the aqueous cleavage of the Si-N bond of Si(NH2)2(OH)-NHSiH3 (a cluster model of silicon nitride) by HF, no further explicit waters, etchant at 1 mol/L, associative path / ωB97M-V/SMD//B3LYP-D4 (remark: this method missed its lab check) / electronic energy of the pre-reaction complex with respect to the separated reactants -42.8 kJ mol⁻¹ / electronic energy of the Si–F bond-forming first transition state with respect to the separated reactants -36.3 kJ mol⁻¹ / electronic energy of INT1 (adduct) relative to the isolated reactants -128.7 kJ mol⁻¹ / relative electronic energy of TS2 (H transfer, separated reactants as zero) -2.5 kJ mol⁻¹ / ΔEel(separated reactants → adduct IM2) -67.8 kJ mol⁻¹ / third-step (Si–N bond scission) transition-state electronic energy relative to the reactants at infinite separation -56.9 kJ mol⁻¹
CH3C(O)2CHC(O)O_ads on rhodium (100) / RPBE//rev-vdW-DF2 (remark: the same calculation in rev-vdW-DF2 missed its lab check) / formation energy E_f with respect to gaseous CH4, H2O and H2 7.33 eV
Al (aluminum) (space group Fm-3m), interstitial Br, P_Br2 = 1 bar, solid solution only, compounds not considered / PBEsol on rescaled r2SCAN geometries (remark: not checked against measurements; the small cell strains the interstitial, raising its energy) / log10 of the bromine solubility (atoms per host atom) at 100 °C -57.8 / log10 of the bromine solubility (atoms per host atom) at 400 °C -34.1 / log10 of the bromine solubility (atoms per host atom) at 800 °C -23.0
amorphous Si3N4 slab bearing 4.3 NH2 and 4.3 NH per square nanometer of surface, band of the antisymmetric N-C stretch of CH3 bonded to N (mixed with the rock of CH3 bonded to N; the lower in wavenumber of 2 such; one mode per cell) at the reacting site after the step N-H* + Hf(NMe2)4 → N-Hf(NMe2)3* + HNMe2, slab model with a cell area of 1.2 nm² / r2SCAN+rVV10 (remark: one small patch, and a learned potential made the glass; the product may have lower forms) / d_avg of the bonds involved in the stretching mode 1.479 Å / bond-parallel Cartesian force constant k∥ between the two bonded atoms 17.2 eV/Å² / contribution of the assigned motion to the band 53 %